DFT results

Cu2InSn in Pmmn, (001) facet, 14.3 Å slab / hybrid DFT (HSE06) / WF: 3.83 eV
ZrTiSi in P4/nmm, (100) surface, 5.6 Å film / WC / WF: 3.27 eV
Rh8Sn in I4/mmm, (001) facet, 3.8 Å slab / DFT (r2SCAN) / WF: 5.02 eV
InNY2 in Cmcm, (001) facet, 4.8 Å slab / r2SCAN+D3(BJ) / WF: 2.90 eV